DFT results

Compound & Case & Theory & Remark & Initial-state O 1s core-level binding energy shift relative to the O average in the defect-free film [eV] & ΔE_B(O 1s, initial state) with respect to the same site in the defect-free cell [eV] \\
\hline
melt-quenched amorphous InGaZnO4 (quench rate 270 K/ps) & O atom (bonded to 1 In, 1 Ga and 2 Zn; to 1 In, 1 Ga and 1 Zn without the defect; 3.51 Å from the defect) at an O vacancy (charge +2; the missing O was bonded to 1 In, 1 Ga and 1 Zn; nearest metals In at 1.9 Å, Zn at 2.0 Å, Ga at 2.5 Å, Ga at 3.1 Å and Ga at 3.3 Å) & DFT-r2SCAN & not checked against measurements; a learned potential made the glass; without the cell's charged background, about 0.2 eV higher per unit of positive charge; with the core hole its sign may differ & -0.22 & 0.05 \\